Computed values

fluorinated m-HfO2(-111) with 18.3 F/nm², reaction Hf* + 4 F* + SiH4(g) → Hf vacancy + HfHF3(g) + SiH3F(g) at a top Hf atom (originally bonded to 6 F; already out on the surface, 6.3 Å from its lattice site), surface: rebuilt, cell area: 1.31 nm²
functional: rev-vdW-DF2//r2SCAN+rVV10
remark: r2SCAN+rVV10 missed its lab check on which materials etch; the surface has many rebuilt forms, and lower ones may exist; the surface is metastable, as it has a lower form
overall reaction energy, normalised to the number of atoms removed: 3.00 eV